Computed values

- magnesium cadmium telluride Mg₂Cd₃Te₅ (R3m, #160), (11-20) face, 9.2 Å thin film: r²SCAN E_vac − E_VBM 5.78 eV